First-principles data

| Compound | Space group | Functional | Remark | ΔE relative to the F-43m configuration [meV per atom] |
|---|---|---|---|---|
| CoFeTiSi | P4_222 | r²SCAN | doubtful: it includes the strain energy of another functional's geometry | 163.3 |
| LiTiPtGa | P4/nmm | PET-OMAD-S (machine-learned potential) | - | 278.4 |
| TaZrSrBaO6 | P4/nmm | GAM | doubtful: it includes the strain energy of another functional's geometry | -3.706 |
| AlAgPdHf | P4_2/mmc | MACE-MPA-0 (machine-learned potential) | - | 11.37 |